Simulation summary

Compound & Space group & System & Method & Remark & Result \\
\hline
slab of GaN with Si$_{3}$N$_{4}$-covered polar faces & - & N atom (bonded to 2 Si at 1.61 to 1.64 Å with an angle of 142°; 2.7 Å from the defect's centre; 3.5 Å into the amorphous Si3N4 from the interface at the Ga face (0001) of GaN) at an N vacancy (charge 0; spin moment 1 μB; 5.1 Å into the amorphous Si3N4 from the interface at the Ga face (0001) of GaN) in a stack & PBEsol ΔSCF on HSE06 geometries & atoms' shifts narrowly missed their lab check; one small model of the interface; the mean of any spin-split line; includes a wider rearrangement of the stack; atoms move off their sites & ΔE$_{B}$(N 1s) relative to the same atom in the defect-free system -1.93 eV \\
hydroxylated monoclinic ZrO2(-111), with 4.5 bridging OH per nm² & - & N atom (in C11H24HfN3; bonded to 2 C and Hf; N-C 1.44 to 1.45 Å, N-Hf 2.04 Å) of reacted HfCp(NMe2)3 (turned into C11H24HfN3 (with H from the slab, on O)), coverage 0.75 per nm² & PBEsol ΔSCF on r2SCAN+rVV10 geometries & not checked against measurements; other products may be lower & N 1s CLS (reference: N bonded to 2 C and 1 Hf in CpHf(NMe2)3 gas) -0.29 eV \\
wurtzite GaN & P63mc & B on Ga's site next to F on N's site, charge +2, atom: N with 1 B at 1.52 Å and 3 Ga at 2.03 to 2.04 Å, 1.5 Å from the defect & r2SCAN ΔSCF & such values missed their lab check & N 1s core-level shift (CLS) referenced to the ideal bulk crystal 1.26 eV; initial-state contribution to the N 1s core-level shift relative to the perfect crystal 1.19 eV; final-state relaxation contribution to the N 1s BE shift from the perfect-lattice value 0.07 eV \\
GaN(0001)–HfO$_{2}$ interface structure & - & N atom (bonded to 3 Ga at 1.95 to 1.97 Å and 1 Hf at 2.29 Å; 0.9 Å into the GaN from the interface at the N face (000-1) of GaN) in a stack & HSE06 ΔSCF & atoms' shifts narrowly missed their lab check; one small model of the interface & core-level shift (CLS) of N 1s from its mean binding energy at interior sites of the GaN -0.34 eV \\